{"formula": "CoNiSnSi", "sg": "P4mm", "case": "in the CoNiGeSi lattice", "xc": "DFT-PBE", "remark": "doubtful", "N(E) within ~0.2 eV of E_F [states/eV per atom]": 0.462}
{"formula": "niobium(V) oxide (Nb₂O₅)", "sg": "Pmm2", "case": "ε_biax = +1.5% in the (001) plane", "xc": "DFT-PBE", "directionally averaged hole effective mass (harmonic mean) [mₑ]": 1.938, "E(ε) − E(0) [meV per atom]": 5.393, "average in-plane normal stress (+ tensile, − compressive) [GPa]": 4.812}
{"formula": "NaAuH2O2", "sg": "Pm", "case": "at 8 GPa", "xc": "DFT-PBEsol", "N(E) within ~0.2 eV of E_F [states/eV per atom]": 0.103}
{"formula": "CdZn₃Te₄", "sg": "P3m1", "case": "ε_biax = -2.4% in the (0001) plane", "xc": "DFT-PBEsol", "cell parameter a [angstrom]": 4.244, "c-axis lattice parameter [angstrom]": 14.60, "volumetric mass density [g/cc]": 5.970, "average nearest-neighbor distance ⟨d_NN⟩ [angstrom]": 2.630, "minimum first-shell distance around Zn [angstrom]": 2.613, "distance from zinc to the furthest atom in its first coordination sphere [angstrom]": 2.625}